We ran TASK on H interstitial near the o-Hf0.5Zr0.5O2(100)/a-SiO2 interface (4.1 Å into the orthorhombic Hf0.5Zr0.5O2 from interface 1, bonded to 1 O at charge +1, bonded to 1 Hf + 1 Zr at charge -1) (remark: one site in one model; a metastable level in HSE06; the H stays a proton, with its electrons on the stack's own atoms; the same calculation in HSE06 missed its lab check) and found that its transition level above valence band of orthorhombic Hf0.5Zr0.5O2 (+1/0) is 4.84 eV and its transition level above valence band of orthorhombic Hf0.5Zr0.5O2 (0/-1) is 1.96 eV.